formula, space group, theory, offset of the lowest direct gap above the band gap calculated with DD-RSH-CAM [eV]
Ag2ZnSiS4, Pc, DD-RSH-CAM with spin-orbit coupling, 0.13
CdGaSbSe, "Pca2₁, orthorhombic", DD-RSH-CAM with spin-orbit coupling, 0.00
ordered Mg₀.₇₅Hg₀.₂₅Se, "P4̄3m, cubic", DD-RSH-CAM with spin-orbit coupling, 0.00
Mg₂CdSe₃, "Cmc2₁, orthorhombic", DD-RSH-CAM with spin-orbit coupling, 0.00